Simulation summary

Within HSE06 on r2SCAN geometries, an O atom (bonded to 1 In and 3 Zn; 2.89 Å from the defect) at interstitial H (charge -1; as H on metal; nearest metals Zn at 1.7 Å, Zn at 1.7 Å, Ga at 2.8 Å, Zn at 3.4 Å and Ga at 3.5 Å) in amorphous form of InGaZnO4 (remark: such values missed their lab check; a learned potential made the glass; usually not the lowest form at this charge; includes a lasting rearrangement of the glass) is found to have an oxygen-17 quadrupolar coupling C_Q of -2.36 MHz.